Simulation summary

DFT (LDA) run on sodium lithium telluride NaLiTe (No. 62) finished: calculated Eg^dir = 2.437 eV
DFT-HSE06 run on Fe2Pd7 (Fmmm) (remark: doubtful: it includes the strain energy of another functional's geometry) finished: formation energy = -0.34 eV per atom
WC run on Rh2LaSi2N (100) surface (No. 139), 4.0 Å thin film finished: N(E) within ~0.2 eV of EF = 0.547 states/eV per atom
DFT-HSE06 run on V-Ni compound VNi (No. 129), (110) facet, 10.4 Å thin film finished: calculated band gap = 0.00 eV
r2SCAN+D3(BJ) run on WTa3S6Se2 (No. 44), Te_Se center, sublattice concentration 1/4 finished: N(E) within ~0.4 eV of EF = 0.458 states/eV per atom
DFT-r2SCAN run on Zr2VN2 (C2/m), (110) surface, 12.3 Å film finished: N(E) within ~0.2 eV of EF = 0.524 states/eV per atom
DFT-r2SCAN run on Ti-Mo compound Ti4Mo (No. 87), (100) facet, 10.7 Å thin film finished: surface formation energy = 2.44 J m⁻²
PET-OMat-S (machine-learned potential) run on Fe-Co-Pd compound Fe2Co2Pd (No. 139) finished: lowest zone-centre optic mode frequency (negative when imaginary) = 120.8 cm-1
TM run on Ba2Nb5O9 (P4/mmm), Ta substituting for Ba, 1 in 4 finished: N(E) within ~0.4 eV of EF = 0.215 states/eV per atom
DFT-r2SCAN run on rubidium gold bromide Rb4AuBr3 (No. 65), neutral Br_i center, 32-atom simulation cell, with respect to the elemental phases finished: defect formation enthalpy ΔHf = -1.56 eV
DFT-r2SCAN run on cesium sodium thallium fluoride Cs2NaTlF6 (No. 225), neutral V_Cs center, 40 atoms per supercell finished: cell spin magnetic moment = 1 μB, largest atomic spin magnetic moment = 0.042 μB
PBEsol+DMFT run on Ni-Cu compound Ni3Cu7 (No. 12), (010) facet, 3.5 Å thin film finished: calculated band gap = 0.00 eV
DFT-HSE06 run on Ac3O4I (No. 123), neutral O_i center, 32 atoms per supercell finished: calculated largest gap near EF = 2.516 eV, calculated gap between the highest occupied and lowest unoccupied levels = 2.516 eV
DFT-HSE06 run on Cd4SSe2Te (Pma2), neutral S-on-Se antisite (site 1 of 2), 32-atom cell finished: mean outward relaxation of the nearest neighbours around the defect = -0.085 Å, maximum displacement of a host atom from its unrelaxed position = 0.087 Å
DFT (LDA) run on molybdenum iridium silicide Mo2Ir3Si4 (No. 44) finished: N(E) within ~0.4 eV of EF = 0.511 states/eV per atom
DFT-r2SCAN run on V-W compound V4W5 (No. 139), Ti_V center, with 25% titanium finished: N(E) within ~0.4 eV of EF = 0.881 states/eV per atom